Calculated properties

tetragonal TlCs4F5 in I4
functional: DFT (PBEsol)
B0: 24 GPa

tetragonal Al2Ta in P4/nmm
functional: r²SCAN+SOC
enthalpy of formation: 0.3 eV atom⁻¹